Computed values

1. restructured, hydroxylated h-La2O3(0001) surface bearing OH, after uptake of 0.8 HF molecules per nm², reaction HF(g) → HF(surface, split or whole), surface area of 1.20 nm² per cell: RPBE//r2SCAN+rVV10 (remark: not checked against measurements; a rebuilt layer, which a real surface needn't reach) coverage-averaged reaction energy, 0 → this coverage -1.40 eV
2. wurtzite ZnO, oxygen vacancy defect (Vac_O), charge +1, spin 1/2, about C3v symmetry, nucleus: Zn with 3 O at 1.92 Å, 3.41 Å from the atom with the most spin: HSE06 (remark: this charge is never the stable one; the isotropic part lacks core polarization) ⁶⁷Zn principal hyperfine coupling constant (smallest in magnitude) 34.5 MHz, intermediate-magnitude principal value of the ⁶⁷Zn hyperfine tensor 34.5 MHz, principal component of A(⁶⁷Zn) with the largest absolute value 48.6 MHz
3. orthorhombic ordered Hf0.5Zr0.5O2 (Cmmm), aluminum atom occupying a zirconium lattice site (Al_Zr): DD-RSH-CAM (remark: this method missed its lab check on levels) ZPL energy for electron capture by the 0 charge state 4.71 eV, Franck–Condon shift for electron capture at charge 0 1.72 eV, mean phonon energy E_ph for capture of an electron by the 0 charge state 52 meV, lower-bound estimate of the Huang–Rhys parameter S for electron trapping in charge state 0 32.9, classical CC-diagram barrier to nonradiative electron trapping by a defect of charge 0 1.30 eV, emission peak energy for radiative electron capture in charge state 0 2.99 eV
4. gaseous ScBr, name: scandium monobromide: r2SCAN-D4//ωB97X-D3(BJ) (remark: not checked against measurements; a ground state's spin is unsure) ionization energy without geometry relaxation 6.58 eV, IP_ad 6.54 eV, vertical electron affinity 0.98 eV, AEA 1.02 eV
5. (Li, Hf)-codoped w-GaN with Li on 4.17% and Hf on 8.33% of cation sites, zero stress, one Ga42Hf4Li2N48 special quasirandom structure (SQS): r²SCAN (remark: the same calculation in r2SCAN+rVV10 missed its lab check) ε_∞,⊥ 5.53, high-frequency dielectric constant parallel to the c axis 5.70
6. monoclinic ZrO2, platinum atom occupying a zirconium lattice site (Pt_Zr), charge -2, atom: O with 1 Pt at 2.05 Å and 3 Zr at 2.15 to 2.23 Å, 2.1 Å from the defect: PBEsol ΔSCF on r2SCAN geometries (remark: such values missed their lab check) O 1s binding energy shift with respect to the corresponding site in the pristine bulk 0.12 eV, O 1s core-level binding energy shift relative to the average over O sites in the perfect crystal 0.35 eV
7. cubic Mo (Im-3m), Mg solute substituting for Mo at the 71° mixed dislocation with Burgers vector 1/2⟨111⟩, 1/2⟨111⟩(110) slip system, dislocation line along ⟨111⟩, one defect every 8.1 Å along the dislocation: RPBE on PBEsol geometries (remark: the same calculation in r2SCAN missed its lab check in other metals) dislocation binding energy E_b (E_b > 0 means attraction) 0.54 eV
8. SiCl3⁻ formation through loss of neutral SiH3 in DEA to gaseous Si(SiH3)Cl3: B2GP-PLYP-D3(BJ)//ωB97X-D3(BJ) (remark: not checked against measurements) reaction threshold energy from thermochemistry at 0 K 0.44 eV